Computed values

Task: estimate the optB88-vdW//rev-vdW-DF2 result for H–O bond scission of OH* to H* + O* over Mo(110) (remark: not checked against measurements).
Answer: ΔE of reaction with adsorbates at infinite separation -1.12 eV

Q: What does ωB97M-V//r2SCAN+rVV10 give for the reaction NH2* + BuSH → SBu* + NH3 (BuSH = butanethiol) on α-cristobalite SiO2(101) with 4.9 NH2 per nm² (1.63 nm² cell) (remark: not checked against measurements; the slab has a lower form; the surface is metastable, as it has a lower form)?
A: The overall reaction energy, separated reactants to separated products is -0.02 eV.

Task: estimate the HSE06-D3(BJ)//r2SCAN+rVV10 result for the reaction Ge (second layer) + Si (top layer) → Ge (top layer) + Si (second layer) (direct exchange between the top two layers; the two bonded atoms swap places directly, with no adatom or vacancy to help) on clean strained Si(001)-(2×1), ε∥ = −1.5% (2.29 nm² cell) (remark: not checked against measurements; a bare dimer is flat rather than buckled in some state; its electronic state is in doubt).
Answer: reaction energy ΔE -0.19 eV and reaction energy to the product at the most stable site found -0.34 eV

Task: estimate the RPBE//rev-vdW-DF2 result for the reaction Ta(NH3)F2* → Ta(NH3)F* + F* on N-terminated ε-TaN(10-11) (remark: this method puts whole depositions too far uphill).
Answer: ΔE of reaction with adsorbates at infinite separation -0.34 eV

Task: estimate the optB88-vdW//rev-vdW-DF2 result for the reaction CHCCHCHCCH* → CHCCHCHCC* + H* on Ru(10-11) (remark: not checked against measurements).
Answer: ΔE of reaction with adsorbates at infinite separation -0.30 eV

Q: What does r2SCAN+rVV10 give for the reaction Mg-O + HF → Mg-F + H-O of one molecule with one Mg-O bond in MgSiO3 glass (at one 2.35 Å bond picked as typical, with the attacked Mg bonded to 6 O, and the leaving O to 1 Si and 3 Mg at angles of 79°, 113° and 126° to the bond) (remark: this method missed its lab check on reaction energies; a learned potential made the glass; other bonds change too; the search is unsure in glasses with a metal; the molecule falls apart with no barrier)?
A: The E(product) − E(empty glass) − E(free molecule) is -0.66 eV.

Q: What does rev-vdW-DF2//r2SCAN+rVV10 give for the reaction [C4H12NSi]H* + Ru(EtCp)2 → [C4H12NSi]Ru(EtCp)* + EtCpH (Ru(EtCp)2 = bis(ethylcyclopentadienyl)ruthenium) at a full inhibitor layer of bis(dimethylamino)dimethylsilane (bound by SiMe2(NMe2)2 + 2 H* → SiC4H13N* + C2H7N; 2.0 per nm²), less one molecule per cell, on amorphous WO3, OH coverage 4.1 nm⁻² (native WOx model) (1.46 nm² cell) (remark: not checked against measurements; a structure isn't fully relaxed; one patch of a glass that a learned potential made)?
A: The overall reaction energy, separated reactants to separated products is 2.11 eV.

Q: What does optB88-vdW//r2SCAN+rVV10 give for the reaction N-H* + Mo(C6H6)2 → N-Mo(C6H6)(C6H6·H)* on β-Si3N4(0001) slab carrying 6.0 OH and 6.0 NH surface groups per nm² (1.50 nm² cell) (remark: not checked against measurements; a structure isn't fully relaxed; the path runs on past a lower product; the path was followed in a higher electronic state; the slab has a lower form)?
A: The reaction energy from the separated reactants to the adsorbed products is 1.58 eV.